Simulation summary

Formula	Symmetry	measured	Theory	Modulus of rigidity (G) [GPa]	Elastic modulus [GPa]
zinc blende GeSi	No. 216	-	r²SCAN	64	153
Sc2CaTeO7	No. 63	-	r²SCAN	95	237
ScAl3Te6	P-31c	-	r2SCAN+rVV10	11	27
stannite CdAg2GeSe4	No. 121	-	r²SCAN	14	39
Co16Si15P	R3	-	r²SCAN	129	329
Mo2SiS6	No. 35	-	r2SCAN+rVV10	20	49
Cd3MgTe4	No. 160	-	r²SCAN	14	37
Ti3Sc3N5	No. 12	-	r²SCAN	137	337
PtLu	No. 221	-	r²SCAN	46	125
Al2ZnO4 spinel	No. 227	shear modulus = 95.1 GPa (gahnite, Voigt-Reuss-Hill average, Brillouin scattering), Young's modulus = 230 GPa (ceramic)	r²SCAN	110	280
GeSi2	No. 55	-	r2SCAN+rVV10	58	143
Nb2MoO14S2	No. 2	-	r2SCAN+rVV10	33	79